MACE-MPA-0 (machine-learned potential) run on Hf2CrRh [P4/mmm, no. 123] finished: cell volume per atom = 17.0 Å3/atom